| compound | space group | functional | density of states at the Fermi level [per eV per atom] |
|---|---|---|---|
| La3RhSn | No. 62 | DFT-r2SCAN | 0.74 |
| Ce9Ni26P12 | No. 187 | DFT-r2SCAN | 0.83 |
| Ti5Co6Al | No. 71 | DFT-r2SCAN | 0.42 |
| ZrNi12Al3 | P4/mmm | DFT-r2SCAN | 0.57 |
| 3R-Gd2Co7 | - | DFT-r2SCAN | 0.98 |
| Ru5Ga6 | No. 71 | DFT-r2SCAN | 0.64 |
| Er2CdGe2 | No. 127 | DFT-r2SCAN | 0.27 |
| Ti8C3P2N3 | No. 164 | DFT-r2SCAN | 0.29 |
| Mg2IrGa3 | No. 166 | DFT-r2SCAN | 0.35 |
| MgZr3N4 | No. 139 | DFT-r2SCAN | 0.22 |
| FeAgZn6 | No. 123 | DFT-r2SCAN | 0.35 |
| La2CuGa3 | No. 69 | DFT-r2SCAN | 0.74 |